[r²SCAN] monoclinic Ni5Ir (C2/m, no. 12): volumetric mass density = 11.90 g/cc, signed distance to the hull of all other phases (positive above) = 15 meV/atom, cohesive energy = 5.06 eV/atom, density of states at the Fermi energy = 1.11 per eV per atom
[r2SCAN+rVV10] cubic CoSn3F3 (Im-3, no. 204): volumetric mass density = 6.70 g/cc, signed distance to the hull of all other phases (positive above) = -3 meV/atom, cohesive energy = 4.12 eV/atom
[r²SCAN] BaPb2 (R-3m): volumetric mass density = 7.48 g/cc, signed distance to the hull of all other phases (positive above) = 83 meV/atom, cohesive energy = 3.12 eV/atom, density of states at the Fermi energy = 0.11 per eV per atom
[GGA-PBEsol] rhombohedral HfPt2Be8 (R3m, no. 160): volumetric mass density = 8.90 g/cc, signed distance to the hull of all other phases (positive above) = 148 meV/atom
[r²SCAN] hexagonal TiCrOs6B16 (P-6m2, no. 187): volumetric mass density = 11.05 g/cc, signed distance to the hull of all other phases (positive above) = 45 meV/atom, cohesive energy = 6.80 eV/atom, density of states at the Fermi energy = 0.18 per eV per atom
[r2SCAN+rVV10] rhombohedral Bi2CdTe4 (R-3m, no. 166): volumetric mass density = 7.51 g/cc, signed distance to the hull of all other phases (positive above) = 20 meV/atom, cohesive energy = 2.67 eV/atom
[r²SCAN] Mg2BeN2 (I4/mmm): volumetric mass density = 2.02 g/cc, signed distance to the hull of all other phases (positive above) = 101 meV/atom, cohesive energy = 4.33 eV/atom
[r²SCAN] hexagonal Mn2AsTe (P-6m2, no. 187): volumetric mass density = 6.22 g/cc, signed distance to the hull of all other phases (positive above) = 124 meV/atom, cohesive energy = 3.30 eV/atom, density of states at the Fermi energy = 0.41 per eV per atom
[r²SCAN] Ta2WB2 (P4/mbm): volumetric mass density = 15.49 g/cc, signed distance to the hull of all other phases (positive above) = -24 meV/atom, cohesive energy = 7.98 eV/atom, density of states at the Fermi energy = 0.19 per eV per atom
[GGA-PBEsol] trigonal Sc3MgZr4VTc15 (P3m1, no. 156): volumetric mass density = 8.62 g/cc, signed distance to the hull of all other phases (positive above) = 35 meV/atom, density of states at the Fermi energy = 0.99 per eV per atom
[r²SCAN] tetragonal Al2H (P42/mnm, no. 136): volumetric mass density = 2.60 g/cc, signed distance to the hull of all other phases (positive above) = 376 meV/atom, cohesive energy = 2.83 eV/atom, density of states at the Fermi energy = 0.31 per eV per atom
[r2SCAN+U] tetragonal CuZnO2 (P-4m2, no. 115): volumetric mass density = 6.15 g/cc, signed distance to the hull of all other phases (positive above) = 130 meV/atom
[vdW-DF-cx] BiRe4S8Br2 (P-1): volumetric mass density = 6.93 g/cc, signed distance to the hull of all other phases (positive above) = 45 meV/atom
[r²SCAN] CdZnSiTe4 (I-4): volumetric mass density = 5.39 g/cc, signed distance to the hull of all other phases (positive above) = 13 meV/atom, cohesive energy = 2.68 eV/atom
[r2SCAN+U] rhombohedral Cu3AsO3 (R3c, no. 161): volumetric mass density = 5.04 g/cc, signed distance to the hull of all other phases (positive above) = 65 meV/atom
[r²SCAN] ScSe (P63/mmc): volumetric mass density = 4.98 g/cc, signed distance to the hull of all other phases (positive above) = 27 meV/atom, density of states at the Fermi energy = 0.58 per eV per atom
[r2SCAN+rVV10] orthorhombic LiGaAlAsTe2 (Cmc21, no. 36): volumetric mass density = 4.47 g/cc, signed distance to the hull of all other phases (positive above) = 40 meV/atom, cohesive energy = 3.40 eV/atom
[r²SCAN] orthorhombic Ba3SnO (Imma, no. 74): volumetric mass density = 5.55 g/cc, signed distance to the hull of all other phases (positive above) = -59 meV/atom, cohesive energy = 4.07 eV/atom, density of states at the Fermi energy = 0.02 per eV per atom
[r2SCAN+rVV10] tetragonal Sr3Sn2O5S2 (I4/mmm, no. 139): volumetric mass density = 5.45 g/cc, signed distance to the hull of all other phases (positive above) = 24 meV/atom, cohesive energy = 5.13 eV/atom
[r2SCAN+rVV10] tetragonal ZnCN2 (I-42d, no. 122): volumetric mass density = 3.42 g/cc, signed distance to the hull of all other phases (positive above) = -121 meV/atom, cohesive energy = 4.91 eV/atom
[r2SCAN+U] tetragonal CuCo2O4 (I41/amd, no. 141): volumetric mass density = 6.31 g/cc, signed distance to the hull of all other phases (positive above) = 2 meV/atom
[GGA-PBEsol] W3Re2C2N (P-6m2): volumetric mass density = 17.62 g/cc, density of states at the Fermi energy = 0.36 per eV per atom
[GGA-PBEsol] W3B2 (Immm): volumetric mass density = 16.48 g/cc, signed distance to the hull of all other phases (positive above) = 105 meV/atom, density of states at the Fermi energy = 0.37 per eV per atom
[r²SCAN] CsBa3Ca12Nb16O48 (Fm-3): volumetric mass density = 5.37 g/cc, signed distance to the hull of all other phases (positive above) = 67 meV/atom, cohesive energy = 6.42 eV/atom, density of states at the Fermi energy = 0.29 per eV per atom